crystal  case  theory  remark  ΔE_ads before reaction (negative if bound) [eV]  reaction energy ΔE = E(separated products) − E(separated reactants) [eV]  reaction energy to the adsorbed products, referenced to the separated reactants, excluding desorption [eV]  product desorption energy [eV]
a-SiO2, surface OH number density = 4.1 per nm²  etch step (*O)3Si(OH) + HI(g) → (*O)3SiI + H2O(g) (HI replacing OH), starting geometry around one Si atom: Si-O bonds of 1.59, 1.61, 1.64 and 1.65 Å, in a cell of 1.45 nm²  RPBE//r²SCAN+rVV10  not checked against measurements; one patch of a glass that a learned potential made; one site of one small amorphous model; the surface is metastable, as it has a lower form  -0.05  0.75  0.52  0.23